{"formula": "hydroxylated α-cristobalite SiO2(101) with 4.9 single silanols per nm²", "case": "reaction O-SiMe3* + O3 → O-SiMe2(OOOMe)* (oxidant's insertion; following O-H* + SiMe3(NMe2) → O-SiMe3* + HNMe2; the grafted Si is bonded to one O of the surface), 1.63 nm² simulation cell", "xc": "RPBE//r²SCAN+rVV10", "remark": "not checked against measurements; one determinant describes ozone poorly", "activation barrier (from the adsorbed state) [eV]": 1.24, "transition-state energy (relative to the separated reactants) [eV]": 1.36, "reverse barrier [eV]": 3.51, "overall barrier (largest rise from any state to a later one) [eV]": 1.36}
{"formula": "Si(111):H with one H per top Si", "case": "etch step (*Si)SiCl3 + HCl(g) → *SiH + SiCl4(g) (HCl breaking the last Si-Si back bond), in-plane supercell area: 1.15 nm2", "xc": "rev-vdW-DF2//r²SCAN+rVV10", "remark": "r2SCAN+rVV10 missed its lab check on barriers", "activation barrier (from the adsorbed state) [eV]": 2.03, "transition-state energy (relative to the separated reactants) [eV]": 1.83, "reverse barrier (from the adsorbed products) [eV]": 2.42, "overall barrier (largest rise from any state to a later one, desorption included) [eV]": 2.03}